First-principles data

Crystal, Space group, Method, Remark, Mean altermagnetic splitting in HSE06 [eV]
CsCrBr2Cl, No. 20, a study of an altermagnet's splitting in HSE06 (with r2SCAN+rVV10's k-mesh correction), from a coarse k-mesh, 0.005